DFT results

Calculations on one impact of a neutral 50 eV Ar atom on trimethylsilylated α-cristobalite SiO₂(101) (2.4 OSiMe3/nm², 2.4 OH/nm²) (incident along the normal, on a line that passes 1.79 Å from H 0.4 Å above the top and 1.19 Å from H 0.1 Å below the top, slab at 0 K, at the moment of the greatest force on the projectile) with PBEsol on r²SCAN geometries (remark: not checked against measurements; one trajectory, not a mean) yield an E_pot − E_pot(slab at rest, projectile at ∞) of 23.47 eV.
Calculations on a vacancy of Ti in anatase TiO2 (space group I41/amd) (net spin 2 μB at charge 0 and 1 μB at charge -1, in a metastable form at charge 0) with HSE06 hybrid DFT (remark: one charge is never the lowest (negative U)) yield a configuration coordinate displacement ΔQ for the 0/-1 transition of 8.11 amu^½ Å and a ΔR_max between charge states 0 and -1 of 1.41 Å.
With DD-PBE0 on HSE06 geometries, we obtain for substitutional Ru in diamond-cubic germanium (at the measured lattice, charge -1, spin 1/2, about C3v symmetry, nucleus: Ge with 4 Ge at 2.44 to 2.45 Å, 8.08 Å from the atom with the most spin, mean of 3 alike) (remark: sensitive to the k-mesh) a Voronoi spin population of the atom of 0.008 electrons.
Calculations on the band of the Si-N stretch of NH2 bonded to Si (mixed with the motion of the slab's own bonds; 3 modes per cell) at the reacting site after the step N-H* + SiMe3(NMe2) → N-SiMe2(NMe2)* + CH4 on β-Si3N4(0001) with 6.0 NH2 and 6.0 NH per nm² (1.5 nm² cell) with rev-vdW-DF2 (remark: such values missed their lab check in r2SCAN+rVV10; the product may have lower forms) yield a harmonic vibrational frequency (intensity-weighted average) of 817 1/cm.